Calculated properties

Formula; Space group; Theory; Remark; Mixing energy relative to GaN and GaP in the P63mc structure [meV per atom]
Ga4PN3; P3m1; PET-OMAD-S (machine-learned potential); doubtful: the cell and its end members may not have kept one structure; 173.0
Ga3P2N; Cmc2_1; revPBE+D3(BJ); doubtful: it includes the strain energy of another functional's geometry; 76.62
Ga2PN; P3m1; DFT-PBEsol; doubtful: it includes the strain energy of another functional's geometry; 269.7